Simulation summary

Formula	System	Theory	Remark	Result
glassy Y2O3	one N2 molecule, at one cell's bottleneck, in a ring of 4 Y and 4 O atoms, centred 1.91 Å from the nearest atom of the undisturbed glass, closest contact N to O 2.32 Å	transition-state theory on r²SCAN+rVV10	not checked against measurements; a learned potential made the glass; uncertain by an order of magnitude or more; a real film may be far more permeable	log10 of the permeability in mol/(m s Pa) (that cell's, dilute gas, 25 °C) -58.4; log10 of the permeability in mol/(m s Pa) (that cell's, dilute gas, 200 °C) -42.6; log10 of the permeability in mol/(m s Pa) (that cell's, dilute gas, 400 °C) -34.5
glassy GeO2	one He atom, at one cell's bottleneck, in a ring of 7 Ge and 7 O atoms, centred 1.95 Å from the nearest atom of the undisturbed glass, closest contact He to O 2.32 Å	transition-state theory on r²SCAN+rVV10	not checked against measurements; a learned potential made the glass; uncertain by an order of magnitude or more; a real film may be far more permeable	log10 of the permeability in mol/(m s Pa) (that cell's, dilute gas, 25 °C) -20.8; log10 of the permeability in mol/(m s Pa) (that cell's, dilute gas, 200 °C) -18.0; log10 of the permeability in mol/(m s Pa) (that cell's, dilute gas, 400 °C) -16.6
glassy TiSi2O6	one triplet O2 molecule, at one cell's bottleneck, in a ring of 3 Ti, 4 Si and 7 O atoms, centred 2.33 Å from the nearest atom of the undisturbed glass, closest contact O to O 2.46 Å	transition-state theory on r²SCAN+rVV10	not checked against measurements; a learned potential made the glass; the search can miss sites where the gas takes an electron or reacts; uncertain by an order of magnitude or more; a real film may be far more permeable	log10 of the permeability in mol/(m s Pa) (that cell's, dilute gas, 25 °C) -28.7; log10 of the permeability in mol/(m s Pa) (that cell's, dilute gas, 200 °C) -23.7; log10 of the permeability in mol/(m s Pa) (that cell's, dilute gas, 400 °C) -21.1; log10 of the permeability in mol/(m s Pa) (that cell's, dilute gas, 900 °C) -18.3
glassy SnO2	one Kr atom	transition-state theory on rev-vdW-DF2 on r²SCAN+rVV10 geometries	not checked against measurements; a learned potential made the glass; uncertain by an order of magnitude or more; a real film may be far more permeable; in some cells a lower path may be missing, or what the saddle joins is unconfirmed, or one of the path's saddles is unconfirmed, so the barrier may be too low, or the top is approximate, as no saddle converged	log10 of the permeability in mol/(m s Pa) (dilute gas, 25 °C, median over 5 cells) -116.9; log10 of the permeability in mol/(m s Pa) (dilute gas, 200 °C, median over 5 cells) -79.1; log10 of the permeability in mol/(m s Pa) (dilute gas, 400 °C, median over 5 cells) -59.9
BSG (Si30B8O72, B:Si = 4:15)	one N2 molecule, at one cell's bottleneck, in a ring of 6 Si, 2 B and 8 O atoms, centred 1.99 Å from the nearest atom of the undisturbed glass, closest contact N to O 2.64 Å	transition-state theory on r²SCAN+rVV10	not checked against measurements; the glass is a bond-switching model; uncertain by an order of magnitude or more; a real film may be far more permeable	log10 of the permeability in mol/(m s Pa) (that cell's, dilute gas, 200 °C) -22.6; log10 of the permeability in mol/(m s Pa) (that cell's, dilute gas, 400 °C) -20.1; log10 of the permeability in mol/(m s Pa) (that cell's, dilute gas, 900 °C) -17.5
amorphous SiO2 of ordinary density, built by bond switching	one Cl2 molecule, at one cell's bottleneck, in a ring of 8 Si and 8 O atoms, centred 2.08 Å from the nearest atom of the undisturbed glass, closest contact Cl to O 2.68 Å	transition-state theory on r²SCAN+rVV10	not checked against measurements; the glass is a bond-switching model; may hold only below about 10^4 Pa; uncertain by an order of magnitude or more; a real film may be far more permeable	log10 of the permeability in mol/(m s Pa) (that cell's, dilute gas, 25 °C) -42.9
glassy Na2Si2O5	one H2O molecule, at one cell's bottleneck, in a ring of 4 Na, 2 Si and 6 O atoms, centred 0.4 Å from the nearest atom of the undisturbed glass, closest contact H to O 1.60 Å	transition-state theory on r²SCAN+rVV10	not checked against measurements; a learned potential made the glass; bonds of the glass change; may hold only below about 10^-8 Pa; for the intact gas, which may also react with the glass; a lower path may be missing; uncertain by an order of magnitude or more; a real film may be far more permeable	log10 of the permeability in mol/(m s Pa) (that cell's, dilute gas, 25 °C) -20.1
glassy ZrO2	one triplet O2 molecule	transition-state theory on rev-vdW-DF2 on r²SCAN+rVV10 geometries	not checked against measurements; a learned potential made the glass; the search can miss sites where the gas takes an electron or reacts; for the intact gas, which may also react with the glass; uncertain by an order of magnitude or more; a real film may be far more permeable; in some cells the gas reacts beyond the saddle, or a lower path may be missing, or the gas is partly an ion, which semilocal DFT favours, or some of the gas's spin passes to the glass, or a structure isn't fully relaxed, or the top is approximate, as no saddle converged, or one of the path's saddles is unconfirmed, so the barrier may be too low	log10 of the permeability in mol/(m s Pa) (dilute gas, 25 °C, median over 5 cells) -81.6; log10 of the permeability in mol/(m s Pa) (dilute gas, 200 °C, median over 5 cells) -57.4; log10 of the permeability in mol/(m s Pa) (dilute gas, 400 °C, median over 5 cells) -45.1
glassy Nb2O5	one Kr atom, at one cell's bottleneck, in a ring of 6 Nb and 6 O atoms, centred 2.06 Å from the nearest atom of the undisturbed glass, closest contact Kr to O 2.77 Å	transition-state theory on r²SCAN+rVV10	not checked against measurements; a learned potential made the glass; bonds of the glass change; uncertain by an order of magnitude or more; a real film may be far more permeable	log10 of the permeability in mol/(m s Pa) (that cell's, dilute gas, 25 °C) -37.3; log10 of the permeability in mol/(m s Pa) (that cell's, dilute gas, 200 °C) -28.8; log10 of the permeability in mol/(m s Pa) (that cell's, dilute gas, 400 °C) -24.6
glassy Si4O5N2	one H2 molecule, at one cell's bottleneck, in a ring of 7 Si, 4 N and 3 O atoms, centred 2.22 Å from the nearest atom of the undisturbed glass, closest contact H to O 2.25 Å	transition-state theory on r²SCAN+rVV10	not checked against measurements; a learned potential made the glass; uncertain by an order of magnitude or more; a real film may be far more permeable	log10 of the permeability in mol/(m s Pa) (that cell's, dilute gas, 25 °C) -18.8; log10 of the permeability in mol/(m s Pa) (that cell's, dilute gas, 200 °C) -16.7; log10 of the permeability in mol/(m s Pa) (that cell's, dilute gas, 400 °C) -15.6; log10 of the permeability in mol/(m s Pa) (that cell's, dilute gas, 900 °C) -14.4
amorphous SiOₓ with x = 1.75 (modelled as Si40O70)	one N2 molecule, at one cell's bottleneck, in a ring of 7 Si and 6 O atoms, centred 2.38 Å from the nearest atom of the undisturbed glass, closest contact N to O 2.63 Å	transition-state theory on r²SCAN+rVV10	not checked against measurements; the glass is a bond-switching model; uncertain by an order of magnitude or more; a real film may be far more permeable	log10 of the permeability in mol/(m s Pa) (that cell's, dilute gas, 25 °C) -23.7; log10 of the permeability in mol/(m s Pa) (that cell's, dilute gas, 200 °C) -20.5; log10 of the permeability in mol/(m s Pa) (that cell's, dilute gas, 400 °C) -18.8; log10 of the permeability in mol/(m s Pa) (that cell's, dilute gas, 900 °C) -17.0